α-cristobalite SiO₂(101) with a single-silanol density of 4.9 nm⁻², band of the Si-O stretch of OH bonded to In and Si (mixed with the motion of the slab's own bonds; one mode per cell) at the reacting site before the step In-O-H* + HfCl4 → In-O-HfCl3* + HCl (earlier: InMe3 binds at O-H and loses Me as CH4, then H2O replaces the grafted group's Me with OH, releasing CH4 (twice)), cell area 1.6 nm² by r2SCAN+rVV10 (remark: such values missed their lab check in r2SCAN+rVV10) → harmonic wavenumber 819 cm-1